Calculated properties

alpha-Al2O3 (R-3c, #167), C_Al–V_O pair, spin state with total moment 0 μB for defect charge +3 and 1 μB for defect charge +2, metastable form of the defect at charge +2 by HISS (remark: it has rearranged away from the named sites; one charge is never the lowest (negative U); an unsure charge correction; such values missed their lab check) -> vertical emission energy for recombination of a conduction band electron with the defect in charge state +3 2.89 eV, vertical optical transition energy for electron ionization at q = +2 6.56 eV, vertical optical emission energy, defect to valence band, charge +2 before capture 2.89 eV, Franck-Condon photoionization energy for hole release from charge +3 6.55 eV
monoclinic HfO2 (P21/c), Sn on Hf's site next to interstitial Li, net spin 0 μB at charge +1 and 1 μB at charge 0 by DFT-HSE06 (remark: one charge is never the lowest (negative U); the host also self-traps holes; such energies were too low in their lab check) -> vertical optical emission energy, defect to valence band, charge 0 before capture 3.17 eV